Within transition-state theory on r²SCAN+rVV10, the reaction [C4H10N]* + MoCl5 → Cl* + [C4H10N]MoCl4* at a full inhibitor layer of butylamine (bound by BuNH2 → C4H10N* + ½ H2; 5.6 per nm²), less one molecule per cell, on clean TiN(100) surface (surface cell area 1.78 nm², p = 10 Pa) (remark: not checked against measurements; from a constrained structure, not a true saddle; no saddle was found; with estimated vibrations) is found to have a log10 of the forward turnover frequency in s⁻¹ at 400 °C, neglecting the reverse reaction of 4.1.
Within transition-state theory on optB88-vdW//r²SCAN+rVV10, the reaction MoCl5 → MoCl4* + Cl* at a full inhibitor layer of imidazole (bound by imidazole → C3H3N2* + ½ H2; 6.1 per nm²), less one molecule per cell, on bare W(110) (1.48 nm² cell, gas at 10 Pa) (remark: not checked against measurements; each molecule is taken to wait as the bound ion; the adsorbed precursor is ionized, so this holds only at about one per cell; the inhibitors move aside, over an unknown barrier; with estimated vibrations) is found to have a log10 of the forward turnover frequency in s⁻¹ at 400 °C, neglecting the reverse reaction of 4.1.